clean α-Al₂O₃(0001), surface Al atom (bonded to 3 O, and to Cl of the adsorbate; 0.3 Å above the adsorbate-free surface's top heavy atom) beside intact adsorbed SiHCl3, θ = 0.73 nm⁻²
functional: HSE06 ΔSCF on r2SCAN+rVV10 geometries
remark: its lab check passed, but had no case like this; its calibration, in a metal, may not carry over; at best metastable, as a reacted form is lower; a bond of the surface opens
Al 2p3/2 core ionization energy (relative to the vacuum level of the surface with no adsorbate, calibrated using one experimental peak): 78.47 eV